Computed values

With rev-vdW-DF2//r2SCAN+rVV10, we obtain for the etch reaction AlF3(s) + 2 HNMe2(g) → AlF(NMe2)2(g) + 2 HF(g) of bulk AlF<sub>3</sub> crystal (R-3c) (remark: only r2SCAN+rVV10 has a lab check's verdict) an overall reaction energy per atom removed of 4.74 eV. With r2SCAN+rVV10, we obtain for the reaction Hf* + 4 F* + 4 Si(CH3)3(OCH3)(g) → Hf vacancy + Hf(OCH3)4(g) + 4 SiF(CH3)3(g) at a top Hf atom (originally bonded to 6 F) on HfF4(100) (1.52 nm² cell) (remark: this method missed its lab check on which materials etch) an overall reaction energy per atom removed of 3.34 eV. Calculations on the reaction Hf* + 4 F* + 4 SiCl4(g) → Hf vacancy + HfCl4(g) + 4 SiFCl3(g) at a top Hf atom (originally bonded to 6 F) on amorphous-state HfF<sub>4</sub> (1.39 nm² cell) with rev-vdW-DF2//r2SCAN+rVV10 (remark: r2SCAN+rVV10 missed its lab check on which materials etch; one site of one small amorphous model) yield an overall reaction energy per atom removed of 1.15 eV. With rev-vdW-DF2//r2SCAN+rVV10, we obtain for the reaction Al* + 3 F* + pyridine(g) → Al vacancy + AlF3(py)(g) (py = pyridine) at a top Al atom (originally bonded to 3 O and 3 F) on fluorine-passivated α-Al<sub>2</sub>O<sub>3</sub>(0001) with 15.3 fluorine atoms per nm² (1.37 nm² cell) (remark: not checked against measurements) an overall reaction energy per atom removed of 2.17 eV. With HSE06-D3(BJ)//r2SCAN+rVV10, we obtain for the reaction Ga* + 3 F* + HCl(g) → Ga vacancy + GaF2Cl(g) + HF(g) at a top Ga atom (originally bonded to 5 F) on amorphous-state GaF<sub>3</sub> (1.39 nm² cell) (remark: r2SCAN+rVV10 missed its lab check on which materials etch; one site of one small amorphous model) an overall reaction energy per atom removed of 2.31 eV. With ωB97M-V//r2SCAN+rVV10, we obtain for the reaction Ni* + 2 Cl* + 2 PMe3(g) → NiCl2(PMe3)2(g) at the added Ni atom (originally bonded to 4 Cl) on NiCl<sub>2</sub>(10-14) with an extra NiCl<sub>2</sub> formula unit (1.44 nm² cell) (remark: not checked against measurements; another spin state is close in energy) an overall reaction energy per atom removed of -1.43 eV. With r2SCAN+rVV10, we obtain for the reaction Zn* + 2 F* + 2 THF(g) → Zn vacancy + ZnF2(THF)2(g) at a top Zn atom (originally bonded to 4 F and 1 O) on F-terminated wurtzite ZnO(10-10) with 11.9 F/nm² (1.34 nm² cell) (remark: not checked against measurements; the surface is metastable, as it has a lower form) an overall reaction energy per atom removed of 1.01 eV. Calculations on the reaction Zr* + 4 F* + 2 HCl(g) → Zr vacancy + ZrF2Cl2(g) + 2 HF(g) at a top Zr atom (originally bonded to already come out onto the surface, 6.4 Å from its site, and has 6 F) on F-covered monoclinic ZrO<sub>2</sub>(-111), 18.0 F atoms/nm² (in a rebuilt form of the surface, 1.33 nm² cell) with RPBE//r2SCAN+rVV10 (remark: r2SCAN+rVV10 missed its lab check on which materials etch; the surface has many rebuilt forms, and lower ones may exist; the surface is metastable, as it has a lower form) yield an overall reaction energy per atom removed of 1.38 eV. Calculations on the reaction Zr* + 4 F* + 2 PMe3(g) → Zr vacancy + ZrF4(PMe3)2(g) at a top Zr atom (originally bonded to 6 F) on ZrF<sub>4</sub> (β polymorph), (-111) surface (1.80 nm² cell) with r2SCAN+rVV10 (remark: not checked against measurements) yield an overall reaction energy per atom removed of 1.08 eV. Calculations on the reaction Hf* + 4 F* + CH3OH(g) → Hf vacancy + HfF3(OCH3)(g) + HF(g) at a top Hf atom (originally bonded to 5 F and 1 O) on amorphous HfO<sub>2</sub> with 6.7 F/nm² (1.19 nm² cell) with RPBE//r2SCAN+rVV10 (remark: r2SCAN+rVV10 missed its lab check on which materials etch; one patch of a glass that a learned potential made; the surface is metastable, as it has a lower form) yield an overall reaction energy per atom removed of 1.93 eV. With rev-vdW-DF2//r2SCAN+rVV10, we obtain for the reaction In* + 3 F* + CO(g) → In vacancy + InF3(CO)(g) at a top In atom (originally bonded to 3 O and 3 F) on F-terminated bixbyite In<sub>2</sub>O<sub>3</sub>(111) (3.4 F nm⁻²) (1.78 nm² cell) (remark: not checked against measurements) an overall reaction energy per atom removed of 5.09 eV.